First-principles data

CaMgCo2Ni2 (Imm2) by DFT (r2SCAN) → mass density 5.76 g/cm^3, cohesive energy of the solid 3.78 eV per atom, N(E_F) 0.518 per eV per atom
TiRuO4 (I41md) by DFT (r2SCAN) → mass density 5.59 g/cm^3, ΔE vs. competing phases 44 meV atom⁻¹, cohesive energy of the solid 5.94 eV per atom, N(E_F) 0.08 per eV per atom
La5Sb3Br (P63/mcm) by DFT-PBE → mass density 6.87 g/cm^3, ΔE vs. competing phases -38 meV atom⁻¹, cohesive energy of the solid 4.64 eV per atom, N(E_F) 0.64 per eV per atom
Cs2PbZnF6 (Fm-3m) by DFT-PBE → mass density 5.67 g/cm^3, ΔE vs. competing phases 7 meV atom⁻¹, cohesive energy of the solid 3.75 eV per atom
Ti2W2Os2Si3 (Ima2) by DFT-PBE → mass density 11.69 g/cm^3, cohesive energy of the solid 6.98 eV per atom, N(E_F) 0.26 per eV per atom
rock-salt SrTe (Fm-3m) by DFT (r2SCAN) → mass density 4.74 g/cm^3, ΔE vs. competing phases -338 meV atom⁻¹, cohesive energy of the solid 4.07 eV per atom [measured: density = 4.83 g/cm³ (rock-salt), cohesive energy = 660 kJ/mol (heats of formation)]
Nb7S12 (Pm) by DFT-PBE → mass density 4.85 g/cm^3, ΔE vs. competing phases -3 meV atom⁻¹, cohesive energy of the solid 5.66 eV per atom, N(E_F) 0.30 per eV per atom
CsBa2ZrS4F (I4/mcm) by DFT (r2SCAN) → mass density 4.02 g/cm^3, cohesive energy of the solid 4.87 eV per atom